Compound & Case & Method & Remark & Hf 4f7/2 XPS binding energy referred to the vacuum level of the surface before adsorption and calibrated to a single measured peak [eV] \\
\hline
HfO2(-111) (monoclinic, hydroxylated, 2.3 terminal OH nm⁻² + 2.3 bridging OH nm⁻²) & surface Hf atom (bonded to 6 O, and to O of the adsorbate; 1.9 Å below the adsorbate-free surface's top heavy atom; one of 2 alike) beside intact adsorbed CoCp(CO)2, adsorption density 0.76 nm⁻² & r²SCAN ΔSCF on r²SCAN+rVV10 geometries & its lab check passed, but had no case like this; its calibration, in a metal, may not carry over; a bond of the surface opens; less sure, as electrons probably drifted into a level that the hole pulls down; less sure for a transition metal in a compound & 21.47 \\